DFT results

[r2SCAN+rVV10 shifted to the HSE06 gap] AgAlSe2 (space group P-4m2): refractive index perpendicular to the c axis at 589 nm = 2.61, index of refraction along c at a wavelength of 589 nm = 2.70 [observed: AgAlSe2 (chalcopyrite, I-42d): refractive index 2.47]